Computed values

| crystal | space group | case | method | remark | result |
|---|---|---|---|---|---|
| RhIn2S4 | Imma | - | WC | - | density of states within about 0.4 eV of the Fermi energy 0.254 states/eV per atom |
| YGaI2Cl2 | P-1 | - | BEEF-vdW | doubtful | average electron effective mass 1.40 m_0 |
| Mg5Pd | P31m | Ni atom occupying a Pd lattice site (Ni_Pd), site fraction 1/12 | r2SCAN meta-GGA | - | unit-cell parameter a 5.284 angstrom; unit-cell edge length c 4.812 angstrom; average nearest-neighbor distance at the 12-coordinate dopant site 2.967 angstrom; atomic volume change ΔΩ/Ω0 -0.204 % |
| ZnVF5 | C2/c | neutral Zn vacancy, 28-atom cell | optB88-vdW | - | theoretical largest energy gap near the Fermi level 3.104 eV; theoretical E_LUMO − E_HOMO 0.025 eV |
| Cs2Cd2SnTe4 | C2/m | (010) surface, 9.3 Å film | r2SCAN meta-GGA | - | E_surf 0.25 J/m^2 |
| SrHg3 | P63/mmc | Ba substituting for Sr, 16.7% Ba | DFT (PBEsol) | - | density of states within about 0.4 eV of the Fermi energy 0.530 states/eV per atom |
| Ca4PdO6 | R-3c | La atom occupying a Ca lattice site (La_Ca) (6-fold site), site fraction 1/16 | MS-B86bl | - | theoretical largest energy gap near the Fermi level 2.039 eV; theoretical E_LUMO − E_HOMO 0.000 eV |
| CaRhNiSi2 | I-4m2 | (100) facet, slab thickness = 7.9 Å | HSE06 hybrid DFT | - | workfunction 4.01 eV |
| Ti4Zn | I4/mmm | Nb atom occupying a Ti lattice site (Nb_Ti) (next to 12 Ti), site fraction 1/20 | OFR2 | - | density of states within about 0.4 eV of the Fermi energy 1.206 states/eV per atom |
| CuGe2As3 | Imm2 | - | r²SCAN+SOC | - | density of states within about 0.2 eV of the Fermi energy 0.090 states/eV per atom |
| Mg2RhSi | P6_3/mmc | (10-10) facet, slab thickness = 7.2 Å | r²SCAN+SOC | - | theoretical band gap 0.00 eV |
| BaLaTi2O6 | P4/mmm | Y substituting for Ba, 1 in 4 | HSE06 hybrid DFT | - | density of states within about 0.4 eV of the Fermi energy 0.254 states/eV per atom |
| BaScCuTe3 | Cmcm | neutral interstitial H atom (H_i), 36-atom cell, chemical potentials of the pure elements | MACE-MPA-0+D3(BJ) (machine-learned potential) | - | energy of formation 0.71 eV |
| PtZnAg7 | Imm2 | - | DFT (PBEsol) | - | volume 16.1 Å3/atom |
| TaCo2B4 | Immm | (001) surface, 6.2 Å film | DFT (PBEsol) | - | theoretical band gap 0.00 eV |
| MgAgCu2 | I-4m2 | neutral Cu antisite on the Ag site (Cu_Ag), 32-site supercell | HSE06 hybrid DFT | - | density of states within about 0.4 eV of the Fermi energy 0.232 states/eV per atom |
| MgHgS2 | Pmc2_1 | (010) facet, slab thickness = 14.0 Å | HSEsol | - | IP 6.85 eV |
| 16H polytype of CdI2 | P6_3mc | two-dimensional structure, 2L | r²SCAN+rVV10 | - | IP 6.67 eV |
| Rb8Na4BiAs3 | Imm2 | - | MACE-MPA-0 (machine-learned potential) | - | ΔEf -0.33 eV per atom |
| Sn3S2Se4 | C2/m | two-dimensional structure, 1-layer | rev-vdW-DF2 | - | IP 6.24 eV |
| La4GeAsS2 | P2/m | neutral missing La atom (v_La) (next to 1 As, 2 Ge and 3 S), 32-site supercell | r2SCAN meta-GGA | - | mean radial displacement of the defect's first coordination shell (positive outward) 0.097 angstrom; largest host-atom relaxation distance 0.150 angstrom |
| BaCa | P4/nmm | (001) facet, slab thickness = 9.0 Å | r²SCAN+SOC | doubtful: it includes the strain energy of another functional's geometry | E_surf 0.32 J/m^2 |
| Y16Sc3Al5O36 | P1 | - | MACE-MPA-0+D3(BJ) (machine-learned potential) | - | bulk modulus K 118 GPa |
| AgSnBi | F-43m | Ca atom occupying an Ag lattice site (Ca_Ag), site fraction 1/8 | DFT (PBEsol) | - | energy of substitution -0.57 eV |